[rVV10] WMo₂SnS₈ [P3m1], neutral S monovacancy (site 1 of 8), 36-atom cell, from the pure elements (remark: doubtful: the cells may differ in a second way, such as a distortion that only some of them made, so their differences needn't come from the stated change): formation energy E_f = -1.2 eV
[PET-OMAD-S (machine-learned potential)] W₃ReS₂Se₆ [Pm], neutral W monovacancy (site 1 of 3), 24-atom cell, from the pure elements (remark: doubtful: it includes the strain energy of another functional's geometry): formation energy E_f = 4.9 eV
[r2SCAN] Ti₅Ru₂C₃ [R-3m], neutral C monovacancy (site 1 of 2), 40-atom cell, from the pure elements: formation energy E_f = 1.9 eV
[HSE06] Ga₆N₅As [Cm], neutral Ga monovacancy (site 5 of 6), 24-atom cell, from the pure elements (remark: doubtful: it includes the strain energy of another functional's geometry): formation energy E_f = 2.9 eV